Simulation summary

DFT-HSE06 predicts that Cl at the O position in tetragonal BaTiO₃ (#99) (lattice site of multiplicity 1 and Wyckoff letter b, bonded to 2 Ti, bond lengths averaging 2.05 Å) (remark: the perfect host is probably unstable at 0 K; the host's gap is unsure; this method missed its lab check) has a (+/0) CTL below the CBM of 0.15 eV.
HSE06 on r2SCAN geometries gives a Zn atom (bonded to 4 O; 3.85 Å from the defect) at an O vacancy (charge 0; the missing O was bonded to 2 In and 2 Zn; nearest metals Zn at 1.6 Å, Zn at 1.8 Å, In at 1.8 Å, In at 2.5 Å and Zn at 3.7 Å) in In-Ga-Zn oxide (amorphous, 3:1:1 metal atomic ratio) (remark: such values missed their lab check; a learned potential made the glass; the sign means little, as η is near 1) a C_Q(⁶⁷Zn) of 21.6 MHz.
RPBE//rev-vdW-DF2 predicts that η2-CuAl(001) (Al/Cu-terminated, axes b < c < a) with an adlayer of N atoms (periodic surface cell of 1.23 square nanometres) (remark: not checked against measurements; the surface itself rearranges; at best metastable in rev-vdW-DF2) has an E_form per adsorbate (mean, 11.4 nm⁻², N₂(g) reference) of -0.09 eV and an E_form per adsorbate (mean, 12.2 nm⁻², N₂(g) reference) of 0.02 eV.
DD-r2SCAN gives interstitial W in monoclinic HfO2 (P21/c) (net spin 1 μB at charge -1 and 0 μB at charge -2) a total mass-weighted distortion ΔQ (-1/-2) of 6.05 amu^½ Å and a largest atom displacement on changing charge state, -1/-2 of 0.34 Å.